{"compound": "CoNiSi", "space_group": "No. 62", "system": "Mo substitutional on Co (Mo_Co), 1-in-8 replacement", "method": "DFT (PBEsol)", "density of states within about 0.4 eV of the Fermi energy [states/eV per atom]": 0.830}
{"compound": "L12 NbRu3", "method": "r²SCAN+D3(BJ)", "density of states within about 0.4 eV of the Fermi energy [states/eV per atom]": 1.039}